Simulation summary

ZrNiSb [P63mc] was studied in GGA-PBEsol, where its volume equals 17.8 Å³/atom.